Calculated properties

scalar-relativistic r2SCAN run on isolated system of one neutral chlorine atom and one neutral cobalt atom, lowest state identified, atoms colliding head-on, vs. initial relative kinetic energy (remark: not checked against measurements; r2SCAN's free Co atom has a configuration that isn't the lowest in CCSD(T)) finished: r_min at 1 eV = 1.538 Å, r_min at 3 eV = 1.476 Å, r_min at 10 eV = 1.333 Å, r_min at 30 eV = 1.134 Å, r_min at 100 eV = 0.884 Å
PBE0-D3(BJ)/SMD//B3LYP-D4 with no outer waters run on the aqueous conversion of [CrO2Cl2(H2O)2] (distorted octahedral, singlet) to [CrO2Cl2(H2O)] (trigonal bipyramidal, singlet), balanced by liquid water (remark: not checked against measurements) finished: ΔG⦵ at 25 °C = -7.0 kJ mol⁻¹
DD-r2SCAN + one-dimensional multiphonon theory with HSE06 coupling run on beta-silicon nitride, substitutional Ge on the N site, on N bonded to 3 Si at 1.73 Å on average, magnetization 1 μB per cell at charge 0 and 0 μB per cell at charge -1, not the lowest-energy form at charge -1 (remark: one charge is never the lowest (negative U); depends on where the coupling is taken; such values missed their lab check badly, and real capture can be far faster) finished: direct NMP electron capture cross section, 300 K, charge state 0 = 7e-21 cm²
rev-vdW-DF2 on r2SCAN+rVV10 geometries run on GeS2 with an amorphous structure, reaction S-S + HF → S-F + H-S of one molecule with one S-S bond, avg. over 3 typical bond sites (remark: barely checked against measurements; a learned potential made the glass; probably about 0.2 eV too low, to judge by coupled cluster on molecules; many such bonds gave no path; at some sites a higher saddle may lie on the way) finished: transition-state energy relative to the gas-phase molecule and pristine glass = 1.99 eV, energy barrier relative to the most stable pre-reaction complex at the bond = 2.32 eV
r2SCAN run on amorphous mixed oxide of indium, gallium and zinc in the atomic proportions 2:3:1, In atom (bonded to 6 O; 2.64 Å from the defect) at interstitial H (charge +1; as a hydroxyl; nearest metals Ga at 2.6 Å, In at 2.6 Å, Ga at 2.7 Å, In at 2.8 Å and In at 3.0 Å) (remark: not checked against measurements; a learned potential made the glass; without the cell's charged background, about 0.2 eV higher per unit of positive charge; with the core hole its sign may differ) finished: In 1s BE shift (initial state only) vs. mean In BE of the defect-free film = -0.02 eV, change in the atom's initial-state In 1s binding energy on introducing the defect = 0.32 eV
rev-vdW-DF2 run on dissociation of adsorbed Zn(C2H5) into adsorbed Zn and C2H5 on the Rh(111) surface (remark: this method puts whole depositions too far uphill) finished: reaction energy E_rxn, non-interacting separate adsorbates = -0.15 eV
r2SCAN+rVV10//rev-vdW-DF2 run on CH3N(C)CH2CH2N(CH2)CH3(ads) → CH3N(C)CH2CH2N(CH)CH3(ads) + H(ads) on NiAl(110) with mixed Al/Ni termination (remark: not checked against measurements) finished: reaction energy E_rxn, non-interacting separate adsorbates = 0.03 eV
ωB97X-D3(BJ) run on gas-phase reaction Si(OCH3)3(CH2CH2CH3) + Si(NH2)4 → Si(NH2)3(NHSi(OCH3)2(CH2CH2CH3)) + CH3OH, second reactant: a molecular model of an amino group; surface modeled: silicon nitride finished: singlet TS entropy relative to isolated reactants (T = 298 K, p = 1 bar) = -209.7 J/(mol K), ΔZPVE from the separated reactants to the singlet TS = -1.8 kJ mol⁻¹
r2SCAN run on Nb at the Σ3 (111)[1-10] symmetric tilt grain boundary in bcc Mo, substituting on the most compressed Mo site, one solute atom per 0.69 nm² (remark: this method missed its lab check) finished: E_seg vs. substitutional solute in bulk Mo (E_seg < 0: segregation favored) = 0.50 eV
r2SCAN run on glassy InGaZnO4, 11 non-hydroxyl O atoms (those within 4 Å of the defect) at interstitial H (charge +1; as a hydroxyl; nearest metals In at 2.4 Å, In at 2.6 Å, Ga at 2.9 Å, In at 3.0 Å and Ga at 3.1 Å) (remark: not checked against measurements; a learned potential made the glass; without the cell's charged background, about 0.2 eV higher per unit of positive charge) finished: average initial-state O 1s core-level binding energy shift relative to the same atoms in the defect-free structure = 0.15 eV
PBEsol on HSE06 geometries run on low quartz (silica), Al–H defect pair (Al_Si–H_i), charge -1, spin 1/2, about C1 symmetry, nucleus: H with 6 O at 2.24 to 2.48 Å, 1 Al at 2.44 Å and 1 Si at 2.53 Å, part of the defect and with the most spin (remark: this charge is never the stable one) finished: isotropic hyperfine constant a of the ¹H nucleus = 1320 MHz, electron–nuclear dipolar coupling A_dip of ¹H (A∥ = A_iso + 2A_dip) = 2.26 MHz, spin-up minus spin-down electron count in the atom's Voronoi cell = 0.789 electrons
ωB97M-V/SMD//B3LYP-D4 run on Sn(OH)3–OSn(OH)3 + H3O⁺(aq) (Sn–O acid hydrolysis, SnO2 cluster model), 4 additional explicit water molecules, 1 M etchant, hydrolysis (remark: this method missed its lab check; includes the metal's uptake of water; the metal may hold too few waters; forms with a further bridge, which can be much lower, were left out) finished: G(reactant complex) − G(separated reactants) at 25 °C = -79.2 kJ mol⁻¹, ΔG‡ (Sn–O cleavage, 25 °C, vs. separated reactants) = -37.8 kJ mol⁻¹, G_rel of the product complex (25 °C, reference: infinitely separated reactants) = -69.7 kJ mol⁻¹
binary-encounter-Bethe (BEB) theory on Hartree-Fock orbitals with an ωB97M-V threshold run on gaseous P(SiH3)2, name: bis(silyl)phosphorus (remark: not checked against measurements) finished: Maxwellian electron-impact ionization rate coefficient at Te = 2 eV = 5.1e-16 m³/s, Maxwellian electron-impact ionization rate coefficient at Te = 3 eV = 3.8e-15 m³/s, Maxwellian electron-impact ionization rate coefficient at Te = 5 eV = 2.2e-14 m³/s, Maxwellian electron-impact ionization rate coefficient at Te = 10 eV = 1e-13 m³/s
scalar-relativistic ωB97M-V run on isolated system of one neutral calcium atom and one neutral gallium atom, lowest-energy spin-unrestricted solution found (remark: unlike r2SCAN's) finished: Nα − Nβ at R = 1 Å = 1, Nα − Nβ at R = 2.6 Å = 1
PBE0-D3(BJ)//ωB97X-D3(BJ) run on gas-phase dissociative electron attachment e⁻ + GaHMe2 → GaMe2⁻ + H (remark: not checked against measurements) finished: thermochemical onset at 0 K = 2.40 eV
ωB97M-V//r2SCAN+rVV10 run on SbI3 on the hydroxylated (0001) face of alpha-phase Al2O3 bearing 15.3 bridging OH nm⁻², adsorbed without dissociation, 0.73/nm² (remark: not checked against measurements) finished: electronic adsorption energy ΔE_ads, exothermic negative = -1.12 eV
rev-vdW-DF2 run on NH2 on the 0.25 ML fcc-O (2×2) precovered Ir(111) surface, adsorbed without dissociation, 0.98/nm² (remark: not checked against measurements) finished: electronic adsorption energy ΔE_ads, exothermic negative = -2.82 eV
ωB97M-V//ωB97X-D3(BJ) run on gaseous CF2BrCF2Br, name: 1,2-dibromotetrafluoroethane finished: Br 4p AO contribution to the ionized MO (vertical ionization) = 96 %, RMS radius of the vertically ionized orbital = 2.6 Å
r2SCAN-D4//PBE0-D3(BJ) run on gaseous RhCl (remark: spin-orbit coupling is treated only roughly) finished: ΔE(BS singlet − triplet) = 34.1 kJ mol⁻¹
ωB97X-D3(BJ) run on gaseous CHBrI⁺, singlet, cation of: bromoiodomethyl radical finished: harmonic wavenumber of normal mode 1 of 6 in order of increasing frequency = 182 cm^-1, harmonic wavenumber of normal mode 2 of 6 in order of increasing frequency = 633 cm^-1, harmonic wavenumber of normal mode 3 of 6 in order of increasing frequency = 804 cm^-1, harmonic wavenumber of normal mode 4 of 6 in order of increasing frequency = 902 cm^-1, harmonic wavenumber of normal mode 5 of 6 in order of increasing frequency = 1257 cm^-1, harmonic wavenumber of normal mode 6 of 6 in order of increasing frequency = 3193 cm^-1
scalar-relativistic r2SCAN run on isolated system of one neutral hydrogen atom and one neutral helium atom, lowest state found, V(r)/(Z_1Z_2e²/4πε_0r) (remark: not checked against measurements) finished: V(r)/[Z₁Z₂e²/(4πε₀r)] at a separation of 2 Å = 0.00566, V(r)/[Z₁Z₂e²/(4πε₀r)] at a separation of 2.2 Å = 0.00315
r2SCAN ΔSCF on HSE06 geometries run on SiO2/Si0.75Ge0.25(110) strained to Si, Si atom (bonded to 2 Si at 2.33 to 2.34 Å and 1 Ge at 2.35 Å; 0.0 Å from the defect's centre; 0.6 Å into the Si0.75Ge0.25 from the interface) at a Si dangling bond (backed by two Si and one Ge) (charge -1; 0.6 Å into the Si0.75Ge0.25 from the interface) in a stack (remark: atoms' shifts narrowly missed their lab check; one small model of the interface; the frozen core made Si's shifts 12% too large in test molecules) finished: ΔEB(Si 2p) relative to the same atom in the defect-free system = -1.52 eV
r2SCAN run on Li2PdIn [F-43m] (remark: not checked against measurements) finished: squared free-carrier (Drude) plasma energy = 53.9 eV²
r2SCAN+rVV10 on r2SCAN geometries run on an extra Ga atom in organosilicate glass (SiCOH) with two methyl groups to three Si, charge +1, mean over cells (remark: not checked against measurements; the glass is a bond-switching model) finished: barrier to diffuse 10 Å from its lowest-energy site = 0.75 eV
r2SCAN+rVV10 on rescaled PBEsol geometries run on aluminum (Al) [Fm-3m], A-type step on the (111) surface, non-reconstructed (335) vicinal slab, 1 ML step height, 9.0 Å terrace width (remark: this method missed its lab check; not converged with the slab's thickness or the k-mesh) finished: formation energy per step-edge period = 282 meV, E_step per unit length = 100.1 meV/Å
r2SCAN-D4//ωB97X-D3(BJ) run on gas-phase dissociative ionization e⁻ + ZnMe(tBu) → ZnMe + tBu⁺ + 2 e⁻ (remark: not checked against measurements) finished: thermochemical onset at 0 K = 9.07 eV
PBE0-D3(BJ)//ωB97X-D3(BJ) run on gas-phase dissociative ionization e⁻ + i-Si4H10 → SiH(SiH3)2⁺ + SiH3 + 2 e⁻ (remark: not checked against measurements) finished: thermochemical onset at 0 K = 10.53 eV
PBEsol run on platinum silicide (PtSi) [Pnma], randomly located oxygen interstitial defects (O_i), 12.0 for every 100 atomic sites of the perfect crystal (remark: the perfect host distorts too; the lattice partly rebuilt itself on relaxing; a cell changed shape, which a film might not allow; not fully relaxed) finished: minimum O–O nearest-neighbor distance = 2.49 Å, shortest O–Pt distance = 2.04 Å, shortest O–Si distance = 1.63 Å, minimum Pt–Pt nearest-neighbor distance = 2.54 Å, shortest Pt–Si distance = 2.24 Å, minimum Si–Si nearest-neighbor distance = 2.43 Å
transition-state theory on RPBE//r2SCAN+rVV10 run on Br-covered Ge(111), reaction H2(g) + Br* → H* + HBr(g) (exchange with a surface group; the two bonds swap partners) at a surface Ge atom, 1.25 nm² surface cell (remark: not checked against measurements; a higher saddle may lie on the way) finished: lg(r/s⁻¹) per free surface site, gas → TS, 1 Torr, 300 °C = -15.9, lg(r/s⁻¹) per free surface site, gas → TS, 1 Torr, 400 °C = -12.9, lg(r/s⁻¹) per free surface site, gas → TS, 1 Torr, 500 °C = -10.7
DD-PBE0 on HSE06 geometries run on monoclinic ZrO2 [P21/c], N on O's site next to interstitial H, charge -1, spin 1/2, on the O site with 3 Zr at a mean 2.09 Å, about C1 symmetry, nucleus: Zr with 7 O at 2.03 to 2.28 Å, 3.35 Å from the atom with the most spin (remark: hardly checked against measurements for such a metal; this charge is never the stable one; the orbital term is left out, and may be large; the isotropic part lacks core polarization) finished: Zr-91 spin-dipolar hyperfine constant A_dip (A∥ = A_iso + 2A_dip) = -1.81 MHz
rev-vdW-DF2 run on reaction H2* → 2 H* on Si-terminated CoSi2(111) precovered with 8.1 Cl per nm², surface cell area 1.12 nm² (remark: the surface itself rearranges; DFT didn't follow the whole path) finished: breaking H–H bond length in the transition state = 0.77 Å, abs(ν_imag) at the TS, rigid slab = 247 cm^-1, net Bader charge on the adsorbate in the activated complex = -0.01 e, ZPE(TS) − ZPE(reactant state) = 0.05 eV
r2SCAN+rVV10 run on Al0.75Sc0.25N:La (16.7 cat%), layered hexagonal structure with the layers fixed flat, epitaxially strained to the (0001) plane of the wurtzite phase at -2% biaxial strain, single Al28Sc12La8N48 SQS finished: mean atomic charge of Al from Bader analysis = 2.47 e, mean atomic charge of La from Bader analysis = 1.81 e, mean atomic charge of Sc from Bader analysis = 1.86 e, mean atomic charge of N from Bader analysis = -2.21 e